DFT results

[DFT-PBE] Ca2N [R-3m, #166]: formation energy = -0.75 eV per atom
[r²SCAN+rVV10] Bi2S3 [R-3c, #167]: formation energy = -0.39 eV per atom [expt.: Bi2S3 (orthorhombic, Pnma): formation enthalpy -143.1 kJ/mol, or -0.2966 eV/atom (298 K)]
[DFT-HSE06] GaLi3Cs2O4 [Ibam, #72]: formation energy = -1.77 eV per atom
[DFT-r2SCAN] Rb2AuSn [Cmcm]: formation energy = -0.29 eV per atom